- triclinic Y2Cl2I3Br (P1): HISS (remark: doubtful: it includes the strain energy of another functional's geometry) alloy formation enthalpy from the C2/m parent compounds YClBr2 and YClI2 0.845 meV/atom